Simulation summary

r2SCAN+U predicts that BaV2O5 (space group Pmmn, orthorhombic) has a net spin moment of 0.0 μB/atom.

r2SCAN gives RbNpGeO5 (space group C2/c, monoclinic) a net spin moment of 0.0 μB/atom.

r2SCAN predicts that TaNbFe (space group Ima2, orthorhombic) has a net spin moment of 0.0 μB/atom.

r2SCAN predicts that PdV2S5 (space group C2/m, monoclinic) has a net spin moment of 0.0 μB/atom.

r2SCAN+rVV10 predicts that C8H2Ni2O6 (space group R-3, rhombohedral) has a net spin moment of 0.0 μB/atom.

r2SCAN predicts that La2RhPt3Ge4 (space group P-4m2, tetragonal) has a net spin moment of 0.1 μB/atom.

r2SCAN+U predicts that K2PuO2Cl4 (space group C2/m, monoclinic) has a net spin moment of 0.2 μB/atom.

r2SCAN gives TlGd(SeO4)2 (space group P-3m1, trigonal) a net spin moment of 0.6 μB/atom.

r2SCAN gives Sc4CoZn3 (space group P4/mmm, tetragonal) a net spin moment of 0.0 μB/atom.

r2SCAN predicts that Cu3ZnW4O16 (space group P1, triclinic) has a net spin moment of 0.0 μB/atom.

r2SCAN predicts that MnZrS3 (space group P21/m, monoclinic) has a net spin moment of 0.0 μB/atom.

r2SCAN predicts that SrFeOS (space group P21/m, monoclinic) has a net spin moment of 0.0 μB/atom.